Simulation summary

Compound & Symmetry & Case & Functional & Remark & Result & measured \\
\hline
Cl$_6$K$_3$Sc & R-3 & substitutional lead on the scandium site, 1/4 substitution & r²SCAN & - & substitution energy 6.16 eV & - \\
AgSn & I4/m & (110) facet, 15.0-Å-thick slab & r²SCAN & - & density of states within about 0.2 eV of the Fermi level 0.373 states/eV per atom & - \\
CoCu$_2$In$_6$Ni$_6$ & R-3 & - & LDA & - & computed band gap 0.00 eV & - \\
Cu$_4$Ni$_2$Sc & I4/mmm & - & PBEsol & without LO-TO splitting & highest zone-center phonon frequency 329 cm⁻¹ & - \\
SbZnZr$_4$ & P4/mcc & (101) facet, 4.3-Å-thick slab & PBEsol & - & surface energy 1.50 J/m² & - \\
CrPS3Te & C2/m & - & r²SCAN & - & net magnetic moment 0.50 μB per atom & - \\
AgHfInS$_3$ & Cmcm & (010) facet, 7.5-Å-thick slab & PBEsol & - & surface energy 0.26 J/m² & - \\
Au$_5$Ga$_2$Ge$_2$ & C2/m & substitutional silicon on the gallium site, 1/6 substitution & r²SCAN & - & density of states within about 0.4 eV of the Fermi level 0.350 states/eV per atom & - \\
O$_6$ScY$_3$ & R-3 & substitutional lanthanum on the scandium site (site 2 of 2), 1/4 substitution & r²SCAN & - & lattice constant a 9.605 Å; lattice constant c 10.90 Å; mean distance from the doped site to its 6 nearest neighbours 2.379 Å; change in volume per atom 2.660 % & - \\
ramsdellite O$_2$Ti & - & substitutional gold on the titanium site, 1/8 substitution & PBE0 & - & computed widest gap near the Fermi level 2.342 eV; computed gap between filled and empty levels 2.342 eV; net spin moment of the cell 1 μB; largest spin moment on one atom 0.392 μB & undoped O2Ti (tetragonal): band gap 3.1 eV \\
FeGa$_3$Nb$_2$ & P6$_3$/mmc & - & r²SCAN & - & density of states within about 0.4 eV of the Fermi level 0.441 states/eV per atom; spin polarisation near the Fermi level -24.09 %; largest spin moment on one atom 2.067 μB & - \\
AgCu$_5$ & P4/mmm & (110) facet, 5.6-Å-thick slab & HISS & doubtful: it includes the strain energy of another functional's geometry & surface energy 1.26 J/m² & - \\
Bi$_2$PtSr$_6$ & P-62m & - & PBEsol & - & formation energy -0.69 eV per atom & - \\
CTi$_2$ & Fd-3m & substitutional sulfur on the carbon site, doped with 25% sulfur & rSCAN & - & density of states within about 0.4 eV of the Fermi level 0.760 states/eV per atom & - \\
BaO$_8$Se$_2$Sr & R-3 & - & PBEsol & - & shear modulus (Hill average) 18.58 GPa; Young's modulus (Hill average) 48.86 GPa; elastic constant C11 72.12 GPa; elastic constant C12 38.92 GPa & - \\
Au$_3$Bi$_5$Sb & P31m & neutral boron interstitial, 27-atom supercell, referenced to the pure elements & HSE06 & doubtful: it includes the strain energy of another functional's geometry & formation energy 2.07 eV & - \\
AlInS$_2$ & C2 & (100) facet, 10.0-Å-thick slab & HSE06 & - & computed smallest direct gap 1.948 eV & - \\
Cu$_2$PdSe$_4$ & Imma & neutral selenium monovacancy (next to 3 Cu and 1 Pd), 28 atoms/cell & r²SCAN & - & mean outward shift of the defect site's first shell of neighbours 0.243 Å; largest shift of a host atom 0.552 Å & - \\
BaCl$_4$Pb & P4/mmm & - & PET-OMat-S (machine-learned potential) & - & formation energy -2.04 eV per atom & - \\
Ag$_2$CdSiTe$_4$ & I-42m & (100) facet, 12.5-Å-thick slab & MS-PBEl & doubtful: it includes the strain energy of another functional's geometry & surface energy 0.34 J/m² & - \\
K$_2$P$_2$Si & Ibam & substitutional sodium on the potassium site, 1/12 substitution & HSE06 & - & lattice constant a 6.872 Å; lattice constant b 12.86 Å; lattice constant c 6.107 Å; mean distance from the doped site to its 10 nearest neighbours 3.382 Å; change in volume per atom -1.246 % & - \\
MgLa2Zn3Ga4 & C222 & Si substituting for Ga (site 2 of 3), 1 in 12 & r2SCAN+SOC & doubtful: it includes the strain energy of another functional's geometry & substitution energy 0.36 eV & - \\
CdGa$_2$O$_6$Sn & C2/c & substitutional indium on the tin site, 1/4 substitution & HSE06 & doubtful: it includes the strain energy of another functional's geometry & substitution energy 2.80 eV & - \\
Ir$_2$SiSr$_2$ & C2/c & - & PET-OMat-S (machine-learned potential) & - & shear modulus (Hill average) 31.08 GPa; Young's modulus (Hill average) 82.39 GPa; Poisson's ratio (Hill average) 0.326; longitudinal speed of sound in a polycrystal 3.742 km/s; transverse speed of sound in a polycrystal 1.903 km/s; elastic Debye temperature 224.1 K & - \\
Cu$_2$Ge$_4$HfTi & P4mm & substitutional tungsten on the titanium site, 1/4 substitution & PET-MAD-S 1.6 (machine-learned potential) & - & substitution energy 1.85 eV & - \\
Se$_4$TiZr & P2/m & substitutional bismuth on the selenium site (next to 2 Ti and 1 Zr), doped with 6.25% bismuth & HSE06+D3(BJ) & - & density of states within about 0.4 eV of the Fermi level 0.224 states/eV per atom & - \\
Al$_5$P$_4$Sb & Cm & substitutional gallium on the aluminum site (site 5 of 5), 1/25 substitution & DD-r2SCANH & - & computed widest gap near the Fermi level 1.544 eV; computed gap between filled and empty levels 1.544 eV & - \\
CuMo$_5$Nb$_6$ & Immm & (001) facet, 13.5-Å-thick slab & r2SCAN+SOC & - & density of states within about 0.2 eV of the Fermi level 0.831 states/eV per atom & - \\
Ta2V2Cr3W5Mo4 & I-42m & - & PBEsol & - & volume 14.7 Å³ per atom & - \\
AuFe$_2$Pd$_3$ & P4/mmm & (110) facet, 7.7-Å-thick slab & TASK & - & density of states within about 0.2 eV of the Fermi level 0.615 states/eV per atom; largest spin moment on one atom 3.552 μB & - \\
SrAg6Zn6 & C2/m & neutral Zn vacancy (site 1 of 2), 26-atom cell & r²SCAN & - & density of states within about 0.4 eV of the Fermi level 0.323 states/eV per atom & - \\
L12 Pd$_3$Ti & Pm-3m & substitutional lithium on the palladium site, 1/24 substitution & HSEsol & - & density of states within about 0.4 eV of the Fermi level 0.619 states/eV per atom & - \\